PET-OMat-S (machine-learned potential) predicts that TiCoPt3Si10 in R3m has an elastic tensor component C$_{44}$ of 28.92 GPa, a Voigt-Reuss-Hill Poisson ratio ν$_{VRH}$ of 0.364, a longitudinal wave speed c$_L$ in a polycrystal of 5.172 km s⁻¹, a v$_t$ (polycrystal) of 2.391 km s⁻¹ and a Debye temperature from elastic wave velocities of 320.2 K.